{"compound": "Ba3Ti2O7", "space_group": "#42", "system": "at 7.5 GPa", "method": "PBEsol", "lowest q = 0 optical phonon frequency ν_opt (minus sign if imaginary) [cm⁻¹]": 78.14, "orientationally averaged electronic relative permittivity εr,∞": 5.752, "long-wavelength index of refraction (isotropic average)": 2.398}
{"compound": "Ag2InBS4", "space_group": "#82", "system": "(001) plane strained biaxially by +3%", "method": "PBEsol", "lowest q = 0 optical phonon frequency ν_opt (minus sign if imaginary) [cm⁻¹]": 24.98}